First-principles data

Task: estimate the DFT (r2SCAN) result for the polar Pca2₁ phase of ZrO$_{2}$ with 12.5 cat.% La and 6.25 cat.% Mo (zero stress, single Zr$_{26}$La$_{4}$Mo$_{2}$O$_{64}$ SQS, single domain, axis 1 ∥ long axis, axis 3 ∥ P (fluorite reference)) (remark: not checked against measurements).
Answer: clamped-film piezoelectric coefficient d33,f along c -7.92 pm/V

Task: estimate the DFT (r2SCAN) result for w-ZnO:Cd with Cd at 8.33% of cation sites ((0001) film, +1% biaxial strain, one Zn$_{44}$Cd$_{4}$O$_{48}$ SQS, single-domain) (remark: the same calculation in r2SCAN+rVV10 missed its lab check).
Answer: effective thin-film piezoelectric coefficient d$_{33}$,f (substrate-clamped, along the surface normal) 7.71 pm/V

Task: estimate the DFT (PBEsol) result for the polar Pca2₁ phase of ZrO$_{2}$ with 6.25 cat.% Ca and 6.25 cat.% Mo (zero stress, single Zr$_{28}$Ca$_{2}$Mo$_{2}$O$_{64}$ SQS, single domain, axis 1 ∥ long axis, axis 3 ∥ P (fluorite reference)) (remark: not checked against measurements).
Answer: clamped-film piezoelectric coefficient d33,f along c -5.70 pm/V

Q: What does r2SCAN+rVV10 give for polar orthorhombic (Pca21) ZrO2 with Nd on 6.25% of the cation sites and compensating vacancies on 1.56% of the O sites ((111) film at -2% biaxial strain, one quasi-random Zr30Nd2O63 cell, single domain, axis 1 the long one and 3 along the polarization as counted from fluorite) (remark: not checked against measurements; functionals disagree widely)?
A: The effective thin-film piezoelectric coefficient d$_{33}$,f (substrate-clamped, along the surface normal) is -5.37 pm/V.

Task: estimate the DFT-LDA result for Ca and Ti co-doped wurtzite Al$_{0.67}$Sc$_{0.33}$N (8.33% and 8.33% of cation sites, respectively) (cell and ions relaxed to zero stress, one Al$_{24}$Sc$_{16}$Ti$_{4}$Ca$_{4}$N$_{48}$ SQS cell, single ferroelectric domain) (remark: the same calculation in r2SCAN+rVV10 missed its lab check; functionals disagree widely).
Answer: clamped-film piezoelectric coefficient d33,f along c 38.94 pm/V